Calculated properties

When Hf1 O4 Rb1 Sc1 in P2₁/m, #11 is calculated with r2SCAN with spin-orbit coupling, the valence-band-edge spin splitting calculated with r²SCAN is 0.000 meV, the r2SCAN Rashba coefficient αR at the valence band maximum is 0.00 eV Å, the r2SCAN spin splitting at the conduction band minimum is 0.000 meV, the r²SCAN conduction-band-edge Rashba constant is 0.00 eV Å and the valence-band-edge valley splitting calculated with r²SCAN is 0.000 meV.

We ran r2SCAN with spin-orbit coupling on Cs2 Mg1 Sn1 in Cmcm, #63 and found that its valence-band-edge spin splitting calculated with r²SCAN is 0.000 meV, its r2SCAN Rashba coefficient αR at the valence band maximum is 0.00 eV Å, its r2SCAN spin splitting at the conduction band minimum is 0.000 meV, its r²SCAN conduction-band-edge Rashba constant is 0.00 eV Å and its valence-band-edge valley splitting calculated with r²SCAN is 0.000 meV.

When Br1 Mo1 S1 in F4̄3m, #216 is calculated with r2SCAN with spin-orbit coupling, the valence-band-edge spin splitting calculated with r²SCAN is 106 meV, the r2SCAN spin splitting at the conduction band minimum is 0.000 meV, the r²SCAN conduction-band-edge Rashba constant is 0.00 eV Å and the valence-band-edge valley splitting calculated with r²SCAN is 106 meV.

We ran r2SCAN with spin-orbit coupling on F6 In1 Na1 Tl2 in Fm3̄m, #225 and found that its valence-band-edge spin splitting calculated with r²SCAN is 0.000 meV, its r2SCAN Rashba coefficient αR at the valence band maximum is 0.00 eV Å, its r2SCAN spin splitting at the conduction band minimum is 0.000 meV, its r²SCAN conduction-band-edge Rashba constant is 0.00 eV Å and its valence-band-edge valley splitting calculated with r²SCAN is 0.000 meV.

When Au2 Pb1 S2 in P4₁2₁2, #92 is calculated with r2SCAN with spin-orbit coupling, the valence-band-edge spin splitting calculated with r²SCAN is 11 meV, the r2SCAN spin splitting at the conduction band minimum is 27 meV and the valence-band-edge valley splitting calculated with r²SCAN is 0.000 meV.

When MgCdTe2 in R3m is calculated with r2SCAN with spin-orbit coupling, the valence-band-edge spin splitting calculated with r²SCAN is 0.000 meV, the r2SCAN Rashba coefficient αR at the valence band maximum is 0.01 eV Å, the r2SCAN spin splitting at the conduction band minimum is 2 meV, the r²SCAN conduction-band-edge Rashba constant is 0.22 eV Å and the single-axis share of the spin texture at the conduction band minimum in r²SCAN is 50 %.

We ran r2SCAN with spin-orbit coupling on Bi2 Cs5 Cu1 in R3̄m, #166 and found that its valence-band-edge spin splitting calculated with r²SCAN is 0.000 meV, its r2SCAN Rashba coefficient αR at the valence band maximum is 0.00 eV Å, its r2SCAN spin splitting at the conduction band minimum is 0.000 meV, its r²SCAN conduction-band-edge Rashba constant is 0.00 eV Å and its valence-band-edge valley splitting calculated with r²SCAN is 0.000 meV.

We ran r2SCAN with spin-orbit coupling on Rb3LaI6 in R3 and found that its valence-band-edge spin splitting calculated with r²SCAN is 0.000 meV, its r2SCAN Rashba coefficient αR at the valence band maximum is 0.01 eV Å, its r2SCAN spin splitting at the conduction band minimum is 2 meV, its r²SCAN conduction-band-edge Rashba constant is 0.01 eV Å and its valence-band-edge valley splitting calculated with r²SCAN is 0.000 meV.

When F6 Pb1 Th1 in P6̄, #174 is calculated with r2SCAN with spin-orbit coupling, the valence-band-edge spin splitting calculated with r²SCAN is 0.000 meV, the r2SCAN Rashba coefficient αR at the valence band maximum is 0.00 eV Å, the r2SCAN spin splitting at the conduction band minimum is 327 meV and the valence-band-edge valley splitting calculated with r²SCAN is 0.000 meV.

When 2H-MoTe₂ is calculated with r2SCAN with spin-orbit coupling, the valence-band-edge spin splitting calculated with r²SCAN is 0.000 meV, the r2SCAN Rashba coefficient αR at the valence band maximum is 0.00 eV Å, the r2SCAN spin splitting at the conduction band minimum is 0.000 meV, the r²SCAN conduction-band-edge Rashba constant is 0.00 eV Å and the valence-band-edge valley splitting calculated with r²SCAN is 0.000 meV.

When As2 Au3 Cs3 in R3̄m, #166 is calculated with r2SCAN with spin-orbit coupling, the valence-band-edge spin splitting calculated with r²SCAN is 0.000 meV, the r2SCAN Rashba coefficient αR at the valence band maximum is 0.00 eV Å, the r2SCAN spin splitting at the conduction band minimum is 0.000 meV, the r²SCAN conduction-band-edge Rashba constant is 0.00 eV Å and the valence-band-edge valley splitting calculated with r²SCAN is 0.000 meV.

We ran r2SCAN with spin-orbit coupling on Ga2 In1 Os1 in Pmn2₁, #31 and found that its valence-band-edge spin splitting calculated with r²SCAN is 126 meV, its r2SCAN Rashba coefficient αR at the valence band maximum is 0.99 eV Å, its r2SCAN spin splitting at the conduction band minimum is 5 meV, its r²SCAN conduction-band-edge Rashba constant is 0.22 eV Å and its single-axis share of the spin texture at the conduction band minimum in r²SCAN is 100 %.

We ran r2SCAN with spin-orbit coupling on Bi1 S2 Tl1 in R3̄m, #166 and found that its valence-band-edge spin splitting calculated with r²SCAN is 0.000 meV, its r2SCAN Rashba coefficient αR at the valence band maximum is 0.00 eV Å, its r2SCAN spin splitting at the conduction band minimum is 0.000 meV, its r²SCAN conduction-band-edge Rashba constant is 0.00 eV Å and its valence-band-edge valley splitting calculated with r²SCAN is 0.000 meV.

We ran r2SCAN with spin-orbit coupling on Cs1 S3 Ta1 in P2₁2₁2₁, #19 and found that its valence-band-edge spin splitting calculated with r²SCAN is 0.000 meV, its r2SCAN Rashba coefficient αR at the valence band maximum is 0.01 eV Å, its r2SCAN spin splitting at the conduction band minimum is 8 meV, its r²SCAN conduction-band-edge Rashba constant is 0.15 eV Å and its single-axis share of the spin texture at the conduction band minimum in r²SCAN is 91 %.

When S5 Sn1 Tl2 Y2 in R3m, #160 is calculated with r2SCAN with spin-orbit coupling, the valence-band-edge spin splitting calculated with r²SCAN is 24 meV, the r2SCAN Rashba coefficient αR at the valence band maximum is 0.26 eV Å, the uniaxial share of the spin texture around the valence band maximum, calculated with r2SCAN is 50 %, the r2SCAN spin splitting at the conduction band minimum is 8 meV and the r²SCAN conduction-band-edge Rashba constant is 0.27 eV Å.

When Li1 Pb1 Rh1 Zr1 in F4̄3m, #216 is calculated with r2SCAN with spin-orbit coupling, the valence-band-edge spin splitting calculated with r²SCAN is 4 meV, the r2SCAN Rashba coefficient αR at the valence band maximum is 0.07 eV Å, the r2SCAN spin splitting at the conduction band minimum is 28 meV, the r²SCAN conduction-band-edge Rashba constant is 0.25 eV Å and the single-axis share of the spin texture at the conduction band minimum in r²SCAN is 50 %.

When O11 S2 Te1 Zn3 in P1, #1 is calculated with r2SCAN with spin-orbit coupling, the valence-band-edge spin splitting calculated with r²SCAN is 1 meV, the r2SCAN Rashba coefficient αR at the valence band maximum is 0.01 eV Å, the r2SCAN spin splitting at the conduction band minimum is 214 meV and the valence-band-edge valley splitting calculated with r²SCAN is 0.000 meV.

We ran r2SCAN with spin-orbit coupling on Pd1 S1 Se1 in Cc, #9 and found that its valence-band-edge spin splitting calculated with r²SCAN is 5 meV, its r2SCAN Rashba coefficient αR at the valence band maximum is 0.04 eV Å, its r2SCAN spin splitting at the conduction band minimum is 28 meV and its valence-band-edge valley splitting calculated with r²SCAN is 0.000 meV.

When P4 Ru1 Si4 in P1, #1 is calculated with r2SCAN with spin-orbit coupling, the valence-band-edge spin splitting calculated with r²SCAN is 0.000 meV, the r2SCAN Rashba coefficient αR at the valence band maximum is 0.06 eV Å, the uniaxial share of the spin texture around the valence band maximum, calculated with r2SCAN is 97 %, the r2SCAN overall share of valence-band-edge spins along a single axis is 97 % and the r2SCAN spin splitting at the conduction band minimum is 12 meV.

When LiSnF3 in R3m is calculated with r2SCAN with spin-orbit coupling, the valence-band-edge spin splitting calculated with r²SCAN is 1 meV, the r2SCAN Rashba coefficient αR at the valence band maximum is 0.03 eV Å, the r2SCAN spin splitting at the conduction band minimum is 1 meV, the r²SCAN conduction-band-edge Rashba constant is 0.12 eV Å and the single-axis share of the spin texture at the conduction band minimum in r²SCAN is 81 %.

We ran r2SCAN with spin-orbit coupling on As2 Ge2 Te5 in P3̄m1, #164 and found that its valence-band-edge spin splitting calculated with r²SCAN is 0.000 meV, its r2SCAN Rashba coefficient αR at the valence band maximum is 0.00 eV Å, its r2SCAN spin splitting at the conduction band minimum is 0.000 meV, its r²SCAN conduction-band-edge Rashba constant is 0.00 eV Å and its valence-band-edge valley splitting calculated with r²SCAN is 0.000 meV.

When Cs2 F6 Zr1 in P6₃mc, #186 is calculated with r2SCAN with spin-orbit coupling, the valence-band-edge spin splitting calculated with r²SCAN is 0.000 meV, the r2SCAN spin splitting at the conduction band minimum is 0.000 meV, the r²SCAN conduction-band-edge Rashba constant is 0.00 eV Å and the valence-band-edge valley splitting calculated with r²SCAN is 0.000 meV.

When La3 Se3 Sn1 in C2, #5 is calculated with r2SCAN with spin-orbit coupling, the valence-band-edge spin splitting calculated with r²SCAN is 26 meV, the r2SCAN Rashba coefficient αR at the valence band maximum is 0.14 eV Å, the uniaxial share of the spin texture around the valence band maximum, calculated with r2SCAN is 56 %, the r2SCAN overall share of valence-band-edge spins along a single axis is 56 % and the r2SCAN spin splitting at the conduction band minimum is 1 meV.

We ran r2SCAN with spin-orbit coupling on O4 Sr1 W1 in I4₁/amd, #141 and found that its valence-band-edge spin splitting calculated with r²SCAN is 0.000 meV, its r2SCAN Rashba coefficient αR at the valence band maximum is 0.00 eV Å, its r2SCAN spin splitting at the conduction band minimum is 0.000 meV, its r²SCAN conduction-band-edge Rashba constant is 0.00 eV Å and its valence-band-edge valley splitting calculated with r²SCAN is 0.000 meV.

We ran r2SCAN with spin-orbit coupling on K2 Mo3 Se6 W3 in P6̄, #174 and found that its valence-band-edge spin splitting calculated with r²SCAN is 4 meV, its r2SCAN spin splitting at the conduction band minimum is 7 meV and its valence-band-edge valley splitting calculated with r²SCAN is 4 meV.

We ran r2SCAN with spin-orbit coupling on Cu2GaAlSe4 in Pc and found that its valence-band-edge spin splitting calculated with r²SCAN is 3 meV, its r2SCAN Rashba coefficient αR at the valence band maximum is 0.15 eV Å, its uniaxial share of the spin texture around the valence band maximum, calculated with r2SCAN is 54 %, its r2SCAN overall share of valence-band-edge spins along a single axis is 53 % and its r2SCAN spin splitting at the conduction band minimum is 0.000 meV.

We ran r2SCAN with spin-orbit coupling on AcTaO4 in I41/a and found that its valence-band-edge spin splitting calculated with r²SCAN is 0.000 meV, its r2SCAN Rashba coefficient αR at the valence band maximum is 0.00 eV Å, its r2SCAN spin splitting at the conduction band minimum is 0.000 meV, its r²SCAN conduction-band-edge Rashba constant is 0.00 eV Å and its valence-band-edge valley splitting calculated with r²SCAN is 0.000 meV.

We ran r2SCAN with spin-orbit coupling on Ag3 Ba2 P3 Sr1 in P6̄2m, #189 and found that its valence-band-edge spin splitting calculated with r²SCAN is 0.000 meV, its r2SCAN Rashba coefficient αR at the valence band maximum is 0.00 eV Å, its r2SCAN spin splitting at the conduction band minimum is 10 meV, its r²SCAN conduction-band-edge Rashba constant is 0.15 eV Å and its single-axis share of the spin texture at the conduction band minimum in r²SCAN is 66 %.

When LaBiOSe2 in R-3m is calculated with r2SCAN with spin-orbit coupling, the valence-band-edge spin splitting calculated with r²SCAN is 0.000 meV, the r2SCAN Rashba coefficient αR at the valence band maximum is 0.00 eV Å, the r2SCAN spin splitting at the conduction band minimum is 0.000 meV, the r²SCAN conduction-band-edge Rashba constant is 0.00 eV Å and the valence-band-edge valley splitting calculated with r²SCAN is 0.000 meV.

We ran r2SCAN with spin-orbit coupling on Cs1 Pt2 Sc1 Te6 in P3̄1m, #162 and found that its valence-band-edge spin splitting calculated with r²SCAN is 0.000 meV, its r2SCAN Rashba coefficient αR at the valence band maximum is 0.00 eV Å, its r2SCAN spin splitting at the conduction band minimum is 0.000 meV, its r²SCAN conduction-band-edge Rashba constant is 0.00 eV Å and its valence-band-edge valley splitting calculated with r²SCAN is 0.000 meV.

We ran r2SCAN with spin-orbit coupling on Cd1 Ge1 Te4 Tl2 in I4̄2m, #121 and found that its valence-band-edge spin splitting calculated with r²SCAN is 0.000 meV, its r2SCAN Rashba coefficient αR at the valence band maximum is 0.06 eV Å, its uniaxial share of the spin texture around the valence band maximum, calculated with r2SCAN is 50 %, its r2SCAN spin splitting at the conduction band minimum is 4 meV and its valence-band-edge valley splitting calculated with r²SCAN is 0.000 meV.

When Ag1 B1 Se4 Tl2 in P1̄, #2 is calculated with r2SCAN with spin-orbit coupling, the valence-band-edge spin splitting calculated with r²SCAN is 0.000 meV, the r2SCAN Rashba coefficient αR at the valence band maximum is 0.00 eV Å, the r2SCAN spin splitting at the conduction band minimum is 0.000 meV, the r²SCAN conduction-band-edge Rashba constant is 0.00 eV Å and the valence-band-edge valley splitting calculated with r²SCAN is 0.000 meV.